bare Si(100), with buckled dimers (p(2×2)), reaction Hf(NEtMe)4 → Hf(NEtMe)3* + NEtMe* (dissociative adsorption), surface cell area 1.18 nm² by rev-vdW-DF2//r²SCAN+rVV10 (remark: r2SCAN+rVV10 missed its lab check on barriers; a higher saddle may lie on the way; a lower path may exist; crowded by its periodic images; other bonds change too; the saddle may be that of another motion) → Ea,rev 1.26 eV